## Ca3GeO (Imma), +1.5% uniaxial strain along [010]
r²SCAN results
energy relative to the unstrained cell: 1.710 meV/atom
uniaxial stress, positive in tension: 1.729 GPa

## Mg4Hg2S3Se3 (P3m1, No. 156)
MACE-MPA-0+D3(BJ) (machine-learned potential) results
lowest optical phonon at the zone centre (negative if imaginary): 17.35 cm⁻¹

## Co3Pt2 (P-3m1)
AM05 results
magnetic moment: 1.08 μB/atom

## AlB4P3As2 (R3m, No. 160)
PET-MAD-S 1.6 (machine-learned potential) results
elastic constant C44: 88.17 GPa
Poisson's ratio (Hill average): 0.176
Vickers hardness (empirical estimate): 15.22 GPa
longitudinal speed of sound in a polycrystal: 8.317 km/s
transverse speed of sound in a polycrystal: 5.215 km/s
elastic Debye temperature: 709.0 K